Calculated properties

We ran rev-vdW-DF2 on adsorbed CH3C on Al/Cu-terminated η2-CuAl(001), axes b < c < a (cell cross-section 1.23 nm^2) (remark: not checked against measurements; the surface itself rearranges; at best metastable in rev-vdW-DF2) and found that its adlayer formation energy per adsorbate at 9.7/nm², with gaseous CH4 and H2 as reference states is 2.85 eV.
We ran harmonic transition-state theory on optB88-vdW//rev-vdW-DF2 on the reaction Ir(cod)(Cp)* → Ir(cyclo[CCH2CH2CHCHCH2CH2CH])(Cp)* + H* on Ir(111) (cod: 1,5-cyclooctadiene) (remark: the same calculation in rev-vdW-DF2 missed its lab check on barriers; an adsorbate's ring lies on the surface, and has nearly left its metal) and found that its log10 of the reverse reaction rate per site in s⁻¹ at unit coverages and 300 °C is -13.2.
We ran HSE06 ΔSCF on r2SCAN+rVV10 geometries on a C atom (in C8H19N2Ta; bonded to 2 H, N and C; one of 2 alike) of the adsorbed product of the step O-H* + O-Ta(NtBu)(NEt2)2* → (O)2Ta(NtBu)(NEt2)* + HNEt2 (earlier: Ta(NtBu)(NEt2)3 binds at O-H and loses NEt2 as HNEt2) on amorphous InGaZnO4 with a surface OH density of 6.9 nm⁻² (θ = 0.86 nm⁻²) (remark: not checked against measurements; one small patch, and a learned potential made the glass; the surface is metastable, as it has a lower form; the product may have lower forms) and found that its core-level C 1s binding-energy shift (relative to C bonded to 2 H, N and C in gaseous Ta(NtBu)(NEt2)3, a mean over 6 such atoms) is -0.96 eV.
We ran RPBE//r2SCAN+rVV10 on the reaction N-Zr(NEtMe)3* + N2H4 → N-Zr(NEtMe)2(NHNH2)* + HNEtMe (co-reactant's ligand exchange; following N-H* + Zr(NEtMe)4 → N-Zr(NEtMe)3* + HNEtMe; the grafted Zr is bonded to one NH and one NH2 of the surface) on β-Si3N4(0001) surface with 6.0 NH2/nm² and 6.0 NH/nm² (slab area 1.50 nm² per cell) (remark: not checked against measurements) and found that its ΔE from infinitely separated reactants to infinitely separated products is -0.11 eV, its reaction energy at the best site found, after byproduct desorption and relative to the separated reactants is -0.71 eV, its ΔE_rxn from separated reactants to products still adsorbed on the surface is 0.69 eV and its E_des of the gas-phase product is -0.80 eV.
When heavily phosphorus-doped GaAs (F-43m, 1.4×10²¹ dopant atoms/cm³ on 6.25% of the arsenic sites) (non-SOC calculation, ordered array of neutral impurities, host at its undoped r2SCAN lattice constants) is calculated with LAK on r2SCAN geometries (remark: not checked against measurements), the change in VBM energy due to doping, with the host atom cores as reference is -0.029 eV, the retained spectral weight at the valence band maximum (VBM) is 99 %, the percentage contribution of phosphorus to the valence band maximum (VBM) is 3.8 %, the CBM shift upon doping, with host-core alignment is -0.007 eV, the conduction-band-edge spectral weight after doping is 100 % and the projection of the CBM state onto P is 3.3 %.
When the reaction Ti(NMe2)4 → Ti(NMe2)3* + NMe2* (dissociative adsorption) on bare m-ZrO2(-111) (slab area 1.33 nm² per cell) is calculated with HSE06-D3(BJ)//r2SCAN+rVV10, the calculated E_LUMO − E_HOMO of the thin slab before the step (surface states counted) is 5.25 eV, the top of the slab's occupied states referenced to vacuum before the step is -7.57 eV, the slab LUMO energy relative to vacuum before the reaction step is -2.32 eV, the calculated thin-slab band gap including surface states at the transition state is 3.38 eV and the calculated E_LUMO − E_HOMO of the thin slab with the products on the surface (surface states counted) is 3.15 eV.
When the ligand transfer F* + SiCl4 → Cl* + SiFCl3, which hands Cl to a top Ga atom (originally bonded to 5 F; already with 2 Cl in place of as many F) on 5-fold site on the GaF3(01-12) surface (2.01 nm^2 surface supercell) is calculated with rev-vdW-DF2//r2SCAN+rVV10 (remark: r2SCAN+rVV10 missed its lab check on barriers; a higher saddle may lie on the way; other bonds change too), the ΔE‡ from an intermediate is 0.58 eV, the transition state energy with respect to the separated reactants is 0.02 eV, the reverse activation energy from the adsorbed products is 0.79 eV and the overall barrier including desorption (largest rise from any state to a later one) is 0.58 eV.
When Fe on Ga's site next to Sn on Ga's site in wurtzite GaN [P63mc] (charge 0, spin 2, about Cs symmetry, nucleus: Ga with 4 N at 1.92 to 1.96 Å, 3.26 Å from the atom with the most spin, mean of 2 alike) is calculated with HSE06 (remark: the isotropic part lacks core polarization), the ⁶⁹Ga principal hyperfine coupling constant (smallest in magnitude) is 3.46 MHz, the intermediate-magnitude principal value of the ⁶⁹Ga hyperfine tensor is 4.23 MHz and the largest-magnitude principal value of the ⁶⁹Ga hyperfine tensor is 5.67 MHz.
When the point defect Gd_Sb in orthorhombic antimony selenide (substitutional on Wyckoff letter c (multiplicity 4), selenium coordination number 6, mean neighbour distance 2.95 Å) is calculated with DD-RSH-CAM (remark: the carriers may be the host's own; a charge may not be stable; 4f levels left out), the (+2/0) transition level above the valence band is 0.30 eV, the (+2/0) transition level below the conduction band is 1.07 eV, the (0/−2) transition level above the valence band is 1.34 eV and the (0/−2) transition level below the conduction band is 0.03 eV.
When the band of the O-H stretch of weakly hydrogen-bonded OH bonded to Si (the higher in wavenumber of 2 such; 2 modes per cell) at the reacting site before the step O-H* + RuCp2 → O-Ru(C5H5)* + CpH on α-cristobalite SiO2(101) with 4.9 single silanols per nm² (1.6 nm² cell) is calculated with rev-vdW-DF2 (remark: such values missed their lab check in r2SCAN+rVV10), the harmonic freq. (intensity-weighted avg.) is 3622 cm^-1.
When N_O-F complex near the a-Al2O3/a-InGaZnO4 interface (d_int = 6.5 Å (in a-InGaZnO4, from interface #1)) is calculated with TASK (remark: one site in one model; a metastable level in HSE06; the glass itself may hold the carrier; includes a wider rearrangement of the stack; its depth differs with its charge; the same calculation in HSE06 missed its lab check), the thermodynamic transition level ε(+3/+2) relative to the valence band maximum of amorphous InGaZnO4 is 0.38 eV, the thermodynamic transition level ε(+1/0) relative to the valence band maximum of amorphous InGaZnO4 is 0.97 eV and the thermodynamic transition level ε(-1/-2) relative to the valence band maximum of amorphous InGaZnO4 is 0.21 eV.
When a near-interface O dangling bond back-bonded to two Al for amorphous Al2O3 on monolayer MoS2 (2.1 Å into the amorphous Al2O3 from interface 2, total charge 0, reaction: O-H → bare O + H on a nearby anion) is calculated with r2SCAN+rVV10 (remark: one path at one site in one model; not checked against measurements), the energy of the initial state relative to the neutral passivated site alone is 0.06 eV, the energy of the transition state relative to the neutral passivated site alone is 1.48 eV and the energy of the final state relative to the neutral passivated site alone is 1.02 eV.
We ran HSE06 on interstitial-type O defect near the boundary of non-crystalline HfO2 on non-crystalline Al2O3 (0.1 Å deep in amorphous Al2O3 measured from interface 2, 0 state with 1 Al, 2 Hf and 1 O neighbours, -2 state with 1 Al and 2 Hf neighbours) (remark: one site in one model; a metastable level; not converged with the cell's size; this method missed its lab check; includes rebonding) and found that its charge transition level above the a-HfO2 VBM for -1 → -2, at the fixed geometry of the initial charge state is 3.44 eV, its structural relaxation energy after vertical charging, q = -1 to q = -2 is 2.02 eV and its mass-weighted distortion ΔQ (-1/-2) is 18.4 amu^½ Å.
We ran PBEsol on the band of the Si-H stretch of SiH bonded to three Si (one mode per cell) at the reacting site after the step Ge2H6(g) → Ge2H5* + H* (at two bonded surface atoms (bare Si and bare Si)) on Si(110) with adsorbed H covering the rest of the surface (supercell cross-section 1.3 nm²) (remark: the product may have lower forms) and found that its average interatomic distance in the bonds that stretch is 1.510 Å.
When the point defect Ir_i in 4H-silicon carbide (4H polytype, charge 0, spin 1/2, about C1 symmetry, nucleus: Si with 4 C at 1.77 to 1.89 Å, 1.77 Å from the atom with the most spin) is calculated with HSE06, the Voronoi spin population of the atom is 0.029 electrons, the N_s↑ − N_s↓ in the atom's PAW sphere is 0.002 electrons, the N_p↑ − N_p↓ in the atom's PAW sphere is 0.003 electrons and the d-orbital spin population in the atom's PAW sphere is 0.010 electrons.
When scission of surface-bound Hf(NH3)I3 into surface-bound HfI3 and NH3 on the Hf/N termination of HfN(100) is calculated with harmonic transition-state theory on RPBE//rev-vdW-DF2, the log10 k_fwd (s⁻¹) at 200 °C is 5.7, the log10 k_fwd (s⁻¹) at 300 °C is 6.9 and the log10 k_fwd (s⁻¹) at 400 °C is 7.8.
We ran rev-vdW-DF2 on the band of the Hf-O stretch of O bonded to Hf and Si (mixed with the antisymmetric Hf-O stretch of O bonded to three Hf and Si; one mode per cell) at the reacting site after the step O-H* + SiCl4 → O-SiCl3* + HCl on hydroxylated monoclinic HfO2(-111) with terminal and bridging OH densities of 2.3 and 2.3 nm⁻² respectively (supercell cross-section 1.3 nm²) (remark: not checked against measurements; the product may have lower forms) and found that its I_IR per cell (E ⊥ surface) is 35 km/mol.
We ran HSE06-D3//r2SCAN+rVV10 on EtSH adsorbed on fluorinated α-Al2O3(1-102), with 8.2 terminal F and 8.2 bridging F per nm² (undissociated, 0.82 molecules/nm²) (remark: not checked against measurements; the surface is metastable, as it has a lower form; a bond of the surface opens) and found that its E_slab+ads − E_slab − E_ads,free is -0.74 eV.
We ran r2SCAN+rVV10//rev-vdW-DF2 on Mo((CH3)3CN)2(N(CH3)2)2 adsorbed on Mo(110) precovered with 5.7 CH3 per nm² (1.75 nm² cell) (remark: the same calculation in rev-vdW-DF2 missed its lab check on clean surfaces; it binds differently on the clean surface) and found that its adsorption energy relative to that on the clean surface (positive = destabilized) is 4.29 eV.
When the reaction SiF3-OTi(OH)3 + HF + H3O⁺ (aqueous Si–O cleavage, Ti silicate cluster model) (reactants plus 3 explicit H2O, preformed etchant complex conc. 1 M, associative mechanism) is calculated with LC-ωPBE-D3(BJ)/SMD//B3LYP-D4 (remark: this method missed its lab check; the metal has fewer neighbors than in many solids, so may react far more easily than its film; the metal may hold too few waters; forms with a further bridge, which can be much lower, were left out), the overall free-energy barrier ΔG‡ (25 °C, largest climb from the reactants or any earlier minimum, even an off-pathway one) is 34.6 kJ/mol and the per-bond log10 TST rate (rate in s⁻¹) for 1 M preassociated etchant at T = 25 °C is 6.7.
When an O atom (in C12H9Co2O6; bonded to C, and to Ru of the surface; O-C 1.24 Å, O-surface Ru 2.19 Å; one of 2 alike) of reacted dicobalt hexacarbonyl tert-butylacetylene (split into C12H9Co2O6 (on O and Ru) and H (on Ru)) on Ru(0001)-p(2×2)-O (θ = 1/4, hcp sites) (θ = 0.57 nm⁻²) is calculated with PBEsol ΔSCF on r2SCAN+rVV10 geometries (remark: its lab check passed, but had no case like this; other products may be lower), the BE(O 1s) relative to the Fermi edge with single-line experimental calibration is 531.02 eV.
We ran HSE06 on the point defect Be_i in anatase titanium dioxide [I41/amd] (at the energy minimum of the migration path) (remark: not checked against measurements) and found that its lowest diagonal component of the elastic dipole tensor in its principal axes, for charge state +2 and a Fermi level at the valence band edge (positive if it swells the crystal) is 3.9 eV, its P_2 (principal elastic dipole components ordered P_1 ≤ P_2 ≤ P_3, positive = expansive), q = +2, E_F = E_VBM is 3.9 eV and its elastic dipole tensor, max. principal value (q = +2, E_F at VBM, > 0 for expansion) is 6.8 eV.
When an O vacancy near the (1-100)-oriented 4H-SiC/SiO2 interface (0.4 Å from interface 1 in a-SiO2, coordinated by 2 Si) is calculated with r²SCAN (remark: one site in one model; a metastable level in HSE06; the same calculation in HSE06 missed its lab check), the E(+2/+1) − E_V in terms of the 4H-SiC valence band edge is 0.19 eV.
We ran HSE06 (partly with r2SCAN force constants) + T-matrix and Boltzmann transport on the point defect As_Te in zinc telluride [F-43m] (defects of charge -1, ignoring scattering from mobile carriers) (remark: the same calculation in r2SCAN missed its lab check on dopants that give free carriers; the defect's scattering is probably a little low) and found that its lattice contribution to the thermal conductivity at 300 K with 1 × 10¹⁷ defects per cm³ is 17.9 W m⁻¹ K⁻¹, its lattice thermal conductivity at 300 K for a defect concentration of 1 × 10¹⁸ cm⁻³ is 17.9 W m⁻¹ K⁻¹, its κ_ph (T = 300 K, n_def = 1 × 10¹⁹ cm⁻³) is 17.7 W m⁻¹ K⁻¹, its lattice thermal conductivity κ_L (300 K, 1e20 defects/cm³) is 16.1 W m⁻¹ K⁻¹ and its lattice part of the thermal conductivity at 300 K with 1 × 10²¹ defects per cm³ is 10.1 W m⁻¹ K⁻¹.